DFT results

crystal & space group & case & method & remark & ω_max(Γ) [cm^-1] \\
\hline
monoclinic Ag2PtNiO4 & P2/m, #10 & -3% [010] uniaxial strain & DFT (r2SCAN) & without LO-TO splitting & 669 \\
trigonal Zr3S2Se4 & P-3m1, #164 & (0001)-plane biaxial strain: -2% & r²SCAN+D3(BJ) & without LO-TO splitting & 345 \\